Hf-O bond breaking by OH⁻(aq) in HfO₂ modeled as a Hf(OH)₃-OHf(OH)₃ cluster, 1 further explicit water, etchant at 1 mol/L, hydrolysis; ωB97M-V/SMD//B3LYP-D4 (remark: this method missed its lab check; the change with temperature is unreliable; the metal has fewer neighbors than in many solids, so may react far more easily than its film; the metal may hold too few waters; with so few waters the separated reactants lie too high, so the etchant seems too reactive; ωB97M-V's barriers on metals are below measured ones; forms with a further bridge, which can be much lower, were left out); Gibbs free energy of activation ΔG‡ at 80 °C for the greatest climb from the reactants or any previously reached minimum: 60.5 kJ mol⁻¹; log10 of the reaction rate per bond in 1/s from the Eyring equation at 80 °C with 1 M etchant: 3.9
water-induced Si–O bond rupture in a low-κ organosilicate modeled as a Si(CH₃)₂(OH)-OSiH₃ cluster in aqueous solution, 3 further explicit waters, in pure water, associative path; ωB97M-V/SMD//B3LYP-D4 (remark: this method missed its lab check; the change with temperature is unreliable); Gibbs free energy of activation ΔG‡ at 80 °C for the greatest climb from the reactants or any previously reached minimum: 139.7 kJ mol⁻¹; per-bond log10 TST rate (rate in s⁻¹) in water alone at T = 80 °C: -7.8; Gibbs free energy of activation ΔG‡ at 160 °C for the greatest climb from the reactants or any previously reached minimum: 154.9 kJ mol⁻¹; per-bond log10 TST rate (rate in s⁻¹) in water alone at T = 160 °C: -5.7
Ti-O bond breaking by OH⁻(aq) in TiO₂ modeled as a TiF₃-OTi(OH)₃ cluster, 3 further explicit waters, etchant at 1 mol/L, hydrolysis; ωB97M-V/SMD//B3LYP-D4 (remark: this method missed its lab check; the change with temperature is unreliable; the metal has fewer neighbors than in many solids, so may react far more easily than its film; the metal may hold too few waters; ωB97M-V's barriers on metals are below measured ones; forms with a further bridge, which can be much lower, were left out); Gibbs free energy of activation ΔG‡ at 80 °C for the greatest climb from the reactants or any previously reached minimum: 44.2 kJ mol⁻¹; log10 of the reaction rate per bond in 1/s from the Eyring equation at 80 °C with 1 M etchant: 6.3
the aqueous cleavage of the Si-N bond of Si(NH2)2F-NHSiH3 (a cluster model of silicon nitride) by HF2⁻, 4 further explicit waters, etchant at 1 mol/L, associative path; ωB97M-V/SMD//B3LYP-D4 (remark: this method missed its lab check; the change with temperature is unreliable; probably overstates the barrier, as another protonated group would leave first; another path, with a much lower barrier, may be taken instead; ωB97M-V's Si-N barriers are far below those from measured etch rates); Gibbs free energy of activation ΔG‡ at 80 °C for the greatest climb from the reactants or any previously reached minimum: 47.3 kJ mol⁻¹; log10 of the reaction rate per bond in 1/s from the Eyring equation at 80 °C with 1 M etchant: 5.9
aqueous cleavage of the Ge-O bond of Ge(GeH3)3-OGeH3 (a cluster model of germanium's native oxide) by water, 3 further explicit waters, in pure water, direct path with no adduct; ωB97M-V/SMD//B3LYP-D4 (remark: this method missed its lab check; the change with temperature is unreliable); Gibbs free energy of activation ΔG‡ at 80 °C for the greatest climb from the reactants or any previously reached minimum: 110.2 kJ mol⁻¹; per-bond log10 TST rate (rate in s⁻¹) in water alone at T = 80 °C: -3.4; Gibbs free energy of activation ΔG‡ at 160 °C for the greatest climb from the reactants or any previously reached minimum: 124.4 kJ mol⁻¹; per-bond log10 TST rate (rate in s⁻¹) in water alone at T = 160 °C: -2.0
reaction of HF(aq) with the low-k SiOCH model cluster SiF₃-CH₃ that cleaves the Si–C bond, 4 further explicit waters, etchant at 1 mol/L, associative path; ωB97M-V/SMD//B3LYP-D4 (remark: this method missed its lab check; the change with temperature is unreliable); Gibbs free energy of activation ΔG‡ at 80 °C for the greatest climb from the reactants or any previously reached minimum: 150.7 kJ mol⁻¹; log10 of the reaction rate per bond in 1/s from the Eyring equation at 80 °C with 1 M etchant: -9.4
the aqueous cleavage of the Si-Si bond of SiH2-SiH2 in the ring SiH2(SiH2)3 (a cluster model of amorphous silicon) by F⁻, 3 further explicit waters, etchant at 1 mol/L, associative path; ωB97M-V/SMD//B3LYP-D4 (remark: this method missed its lab check; the change with temperature is unreliable); Gibbs free energy of activation ΔG‡ at 80 °C for the greatest climb from the reactants or any previously reached minimum: 60.2 kJ mol⁻¹; log10 of the reaction rate per bond in 1/s from the Eyring equation at 80 °C with 1 M etchant: 4.0
the aqueous cleavage of the Si-O bond of Si(OSiH3)2(CH3)-OSiH3 (a cluster model of a low-k organosilicate) by water (helped by H2SO4), 3 further explicit waters, etchant at 1 mol/L, its parts already together, associative path; ωB97M-V/SMD//B3LYP-D4 (remark: this method missed its lab check; the change with temperature is unreliable); Gibbs free energy of activation ΔG‡ at 80 °C for the greatest climb from the reactants or any previously reached minimum: 94.0 kJ mol⁻¹; base-10 logarithm of the per-bond Eyring rate in s⁻¹ at 80 °C and a pre-associated etchant concentration of 1 mol L⁻¹: -1.0; Gibbs free energy of activation ΔG‡ at 160 °C for the greatest climb from the reactants or any previously reached minimum: 109.2 kJ mol⁻¹; base-10 logarithm of the per-bond Eyring rate in s⁻¹ at 160 °C and a pre-associated etchant concentration of 1 mol L⁻¹: -0.2
Si-N bond breaking by OH⁻(aq) in SiCN modeled as a Si(NH₂)₃-NHCH₃ cluster, 3 further explicit waters, etchant at 1 mol/L, associative path; ωB97M-V/SMD//B3LYP-D4 (remark: this method missed its lab check; the change with temperature is unreliable; ωB97M-V's Si-N barriers are far below those from measured etch rates); Gibbs free energy of activation ΔG‡ at 80 °C for the greatest climb from the reactants or any previously reached minimum: 86.5 kJ mol⁻¹; log10 of the reaction rate per bond in 1/s from the Eyring equation at 80 °C with 1 M etchant: 0.1
Si-O bond breaking by NH₂O⁻(aq) in SiO₂ modeled as a Si(OSiH₃)₂(OH)-OSiH₃ cluster, 3 further explicit waters, etchant at 1 mol/L, associative path; ωB97M-V/SMD//B3LYP-D4 (remark: this method missed its lab check; the change with temperature is unreliable; B3LYP-D4 and ωB97M-V disagree, so the saddle may be misplaced; a lower path may exist); Gibbs free energy of activation ΔG‡ at 80 °C for the greatest climb from the reactants or any previously reached minimum: 65.4 kJ mol⁻¹; log10 of the reaction rate per bond in 1/s from the Eyring equation at 80 °C with 1 M etchant: 3.2
Si-Ge bond breaking by OH⁻(aq) in SiGe modeled as a Si(GeH₃)F₂-GeH₃ cluster, 3 further explicit waters, etchant at 1 mol/L, associative path; ωB97M-V/SMD//B3LYP-D4 (remark: this method missed its lab check; the change with temperature is unreliable; rough, as its top isn't a saddle; ωB97M-V's barriers for Ge and SiGe are far above those from measured etch rates); Gibbs free energy of activation ΔG‡ at 80 °C for the greatest climb from the reactants or any previously reached minimum: 49.2 kJ mol⁻¹; log10 of the reaction rate per bond in 1/s from the Eyring equation at 80 °C with 1 M etchant: 5.6
aqueous cleavage of the Hf-N bond of Hf(NH2)3-NHHf(NH2)3 (a cluster model of a nitrogen-rich nitride of Hf) by F⁻, 3 further explicit waters, etchant at 1 mol/L, a path on which the metal first binds the new group; ωB97M-V/SMD//B3LYP-D4 (remark: this method missed its lab check; the change with temperature is unreliable; the metal has fewer neighbors than in many solids, so may react far more easily than its film; the metal may hold too few waters; ωB97M-V's barriers on metals are below measured ones; forms with a further bridge, which can be much lower, were left out); Gibbs free energy of activation ΔG‡ at 80 °C for the greatest climb from the reactants or any previously reached minimum: 34.7 kJ mol⁻¹; log10 of the reaction rate per bond in 1/s from the Eyring equation at 80 °C with 1 M etchant: 7.7
reaction of HF₂⁻ with Si(OSiH₃)₃-GeH₃ in water, breaking the Si–Ge bond (cluster model of native-oxide-covered SiGe), 3 further explicit waters, etchant at 1 mol/L, associative path; ωB97M-V/SMD//B3LYP-D4 (remark: this method missed its lab check; the change with temperature is unreliable; B3LYP-D4 and ωB97M-V disagree, so the saddle may be misplaced; ωB97M-V's barriers for Ge and SiGe are far above those from measured etch rates); Gibbs free energy of activation ΔG‡ at 80 °C for the greatest climb from the reactants or any previously reached minimum: 71.4 kJ mol⁻¹; log10 of the reaction rate per bond in 1/s from the Eyring equation at 80 °C with 1 M etchant: 2.3
the aqueous cleavage of the Ge-Ge bond of Ge(GeH3)(OH)2-GeH3 (a cluster model of germanium) by OH⁻ with N(CH3)4⁺, 3 further explicit waters, etchant at 1 mol/L, its parts already together, associative path; ωB97M-V/SMD//B3LYP-D4 (remark: this method missed its lab check; the change with temperature is unreliable; ωB97M-V's barriers for Ge and SiGe are far above those from measured etch rates); Gibbs free energy of activation ΔG‡ at 80 °C for the greatest climb from the reactants or any previously reached minimum: 74.5 kJ mol⁻¹; base-10 logarithm of the per-bond Eyring rate in s⁻¹ at 80 °C and a pre-associated etchant concentration of 1 mol L⁻¹: 1.9
the aqueous cleavage of the Si-O bond of Si(OSiH3)(OH)F-OSiH3 (a cluster model of SiO2) by OH⁻, 3 further explicit waters, etchant at 1 mol/L, associative path; ωB97M-V/SMD//B3LYP-D4 (remark: this method missed its lab check; the change with temperature is unreliable); Gibbs free energy of activation ΔG‡ at 80 °C for the greatest climb from the reactants or any previously reached minimum: 61.5 kJ mol⁻¹; log10 of the reaction rate per bond in 1/s from the Eyring equation at 80 °C with 1 M etchant: 3.8
the aqueous cleavage of the Si-O bond of Si(OSiH3)(OH)2-OSiH3 (a cluster model of SiO2) by HF, 1 further explicit water, etchant at 1 mol/L, associative path; ωB97M-V/SMD//B3LYP-D4 (remark: this method missed its lab check; the change with temperature is unreliable); Gibbs free energy of activation ΔG‡ at 80 °C for the greatest climb from the reactants or any previously reached minimum: 87.6 kJ mol⁻¹; log10 of the reaction rate per bond in 1/s from the Eyring equation at 80 °C with 1 M etchant: -0.1